Calculated properties

ZrTi2N3 (P-62c) by MACE-MPA-0 (machine-learned potential) => E_f -1.37 eV/atom
Y2VAsO8 (I-4m2) by WC => E_f -2.74 eV/atom
Sr2SiGeH12 (R-3m) by PBEsol+D3 => E_f -0.29 eV/atom
SnPtO4 (Cmmm) by BEEF-vdW => E_f -1.05 eV/atom
Ti2TaMo6 (C2/m) by PET-MAD-S 1.6 (machine-learned potential) => E_f -0.10 eV/atom
Au2Cu2SnBi (I4mm) by DFT-PBEsol => E_f -0.05 eV/atom
SrPdZnSn2 (P4/nmm) by DFT-PBEsol => E_f -0.59 eV/atom
Ba2MgH6 (P-3m1) by r2SCAN+D3(BJ) => E_f -0.61 eV/atom